compound & system & theory & remark & ∫(ρ↑ − ρ↓) dV over the atom's Voronoi cell [electrons] \\
\hline
diamond cubic elemental silicon & Co on a lattice site, charge -2, spin 3/2, about Td symmetry, nucleus: Co with 4 Si at 2.31 Å, part of the defect and with the most spin & DD-PBE0 on HSE06 geometries & sensitive to the k-mesh & 1.944 \\